Calculated properties

Formula  Symmetry  Case  Theory  Remark  Result
D019 Ir₃Mo  -  Zr_Ir center, 16.7% Zr  mBEEF  -  density of electronic states g(E) within roughly 0.4 eV on either side of the Fermi level 0.725 states/eV per atom
orthorhombic TiZr₂HfO₈  Imm2  -  LDA  doubtful: it includes the strain energy of another functional's geometry  energy of mixing ΔE_mix (reference states: Hf₃TiO₈ and Zr₃TiO₈, both in space group Immm) -0.693 meV per atom
YCuSi  P4/nmm  Ga substituting for Si, 1 in 8  PBEsol  -  density of electronic states g(E) within roughly 0.4 eV on either side of the Fermi level 0.461 states/eV per atom
monoclinic AlAu₃Pd  C2/m  neutral V_Pd center, 30-atom cell  OFR2  -  density of electronic states g(E) within roughly 0.4 eV on either side of the Fermi level 0.316 states/eV per atom
hexagonal Hf₂CBi  P6₃/mmc  (112̄0) face, 6.8 Å film  HSE06  doubtful  density of electronic states g(E) within roughly 0.2 eV on either side of the Fermi level 0.386 states/eV per atom
monoclinic Sr₄PSbI₂  P2/m  -  PET-MAD-S 1.6 (machine-learned potential)  -  V/N 37 Å^3/atom
triclinic SnGeSi₈  P1  neutral Ge_Si center (site 6 of 8), 30-atom cell  r²SCAN  -  average outward relaxation of the first-neighbor shell around the defect 0.035 Å; maximum atomic displacement in the host lattice 0.037 Å
orthorhombic ZnSc₂N  Cmcm  (0 0 1) face, 6.6 Å film  r²SCAN+D3(BJ)  -  density of electronic states g(E) within roughly 0.2 eV on either side of the Fermi level 0.809 states/eV per atom
tetragonal CoHfGe  P4/nmm  neutral V_Ge center, 24-atom cell, from the pure elements  HSE06  doubtful: it includes the strain energy of another functional's geometry  ΔEf 3.6 eV
tetragonal Zn₄AuCa₂Si₃  P4̄m2  neutral Auᵢ center, 30-atom cell, from the pure elements  r²SCAN+SOC  doubtful: it includes the strain energy of another functional's geometry  ΔEf 1.2 eV
hexagonal NiRu₃Mo₂  P6̄m2  -  r²SCAN  -  density of electronic states g(E) within roughly 0.4 eV on either side of the Fermi level 1.015 states/eV per atom; spin polarization P close to the Fermi level -13.27 %; maximum atom-resolved spin moment 0.621 μB
trigonal Sn₂TaS₃Se₃  P3m1  -  HSE06+D3(BJ)  -  density of electronic states g(E) within roughly 0.4 eV on either side of the Fermi level 0.192 states/eV per atom